CoSO (P3m1), sheet, 3 layers by PBE+D3(BJ) => total magnetic moment per atom 0.1 μB per atom
MnFeGa2F10 (C2/m) by GGA-PBEsol => total magnetic moment per atom 0.6 μB per atom
(0001) LiFe$_6$Ge$_4$ surface (R$\bar{3}$m, #166), film thickness 19.2 Å by GGA-PBEsol (remark: doubtful) => total magnetic moment per atom 0.9 μB per atom
(100) NbTiO$_4$ surface (I$\bar{4}$m2, #119), film thickness 5.9 Å by r²SCAN => total magnetic moment per atom 0.0 μB per atom
ordered Hf$_{0.5}$Zr$_{0.5}$VS$_4$, atomically thin sheet by BLYP => total magnetic moment per atom 0.2 μB per atom
CoNiB (Ima2, #46) by r²SCAN => total magnetic moment per atom 0.5 μB per atom
α-Co (P6$_3$/mmc, #194) by LDA (VWN) => total magnetic moment per atom 1.5 μB per atom [expt.: saturation moment per atom 1.72 μB (from saturation magnetisation)]
CaMgNi4O8 (I-4) by mBJ => total magnetic moment per atom 0.3 μB per atom
VFeBr6 (R3), sheet, 1 layer by DFT-LDA (remark: not the ground state) => total magnetic moment per atom 0.8 μB per atom
(010) FeCoB$_2$ surface (Amm2, #38), film thickness 5.7 Å by r2SCAN+rVV10 => total magnetic moment per atom 0.7 μB per atom
HoN (Fm-3m), (001) surface, 4.8 Å film by GGA-PBE => total magnetic moment per atom 2.0 μB per atom
PtNiCu2 (Cm) by BLYP (remark: doubtful) => total magnetic moment per atom 0.0 μB per atom
(001) CrSb$_2$ surface (Pnnm, #58), film thickness 6.3 Å by GGA-PBE (remark: not the ground state) => total magnetic moment per atom 1.1 μB per atom
CoFe, slab model of the (11$\bar{2}$0) surface, approx. thickness 9 Å, Mo instead of the outermost Fe by r2SCAN+rVV10 (remark: doubtful) => total magnetic moment per atom 1.5 μB per atom
MnFeCo (P3m1, #156) by GGA-PBEsol => total magnetic moment per atom 0.1 μB per atom
(001) B20 MnSi surface, film thickness 4.5 Å by DFT-LDA => total magnetic moment per atom 1.0 μB per atom